Simulation summary

Ir(111) (clean surface), reacted RuO4 (split into O3Ru (on Ir) and O (on Ir)), adsorbate coverage of 0.98 per nm² by r2SCAN on r2SCAN+rVV10 geometries (remark: other products may be lower) => work function with the adsorbate present 5.86 eV
Mo(110) (clean surface), intact adsorbed BuSH, adsorbate coverage of 0.89 per nm² by r2SCAN on r2SCAN+rVV10 geometries (remark: at best metastable, as a reacted form is lower) => work function with the adsorbate present 3.70 eV
bare Ru(0001), intact adsorbed SiH3, coverage 0.99 per nm² by r2SCAN on r2SCAN+rVV10 geometries (remark: at best metastable, as a reacted form is lower) => work function with the adsorbate present 4.95 eV
fully NH-covered TiN(111), with NH on the N sites that continue the bulk lattice, adsorbed product of the step N-H* + SiMe3(NMe2) → N-SiMe3* + HNMe2, adsorbate coverage of 1.08 per nm² by r2SCAN on r2SCAN+rVV10 geometries (remark: an idealized termination; the product may have lower forms) => work function with the adsorbate present 2.88 eV
clean (001) face of TiSi2 in the C54 structure, intact adsorbed EtOH, adsorbate coverage of 0.64 per nm² by r2SCAN on r2SCAN+rVV10 geometries (remark: the thin slab distorts; the surface is metastable, as it has a lower form) => work function with the adsorbate present 3.18 eV
bare RuAl(110), reacted dicobalt hexacarbonyl tert-butylacetylene (split into C10H9Co2O4 (on Al and Ru), 2 × CO (on Ru) and H (on Ru)), coverage 1.00 per nm² by r2SCAN on r2SCAN+rVV10 geometries (remark: other products may be lower) => work function with the adsorbate present 5.19 eV
bare Cu(111), intact adsorbed tricarbonyl(1,3-cyclohexadiene)ruthenium, coverage 1.14 per nm² by r2SCAN on r2SCAN+rVV10 geometries (remark: at best metastable, as a reacted form is lower) => work function with the adsorbate present 3.66 eV
clean (110)-oriented NiAl surface, intact adsorbed SiHMe3, adsorbate coverage of 1.08 per nm² by r2SCAN on r2SCAN+rVV10 geometries => work function with the adsorbate present 3.88 eV